Simulation summary

cyclo[C(CH₂CH₃)CHCH(O)CHCH]* + O* → cyclo[C(CHCH₃)CHCH(O)CHCH]* + OH* on Ru(101̄1) | rev-vdW-DF2 | TS C···H distance (bond cleavage) 1.43 Å | d_TS(H-O), forming bond 1.29 Å | TS imaginary mode frequency with a frozen slab (absolute value) 1450 1/cm | transition-state net Bader charge of the adsorbate -1.62 e | zero-point energy correction to the forward activation energy -0.13 eV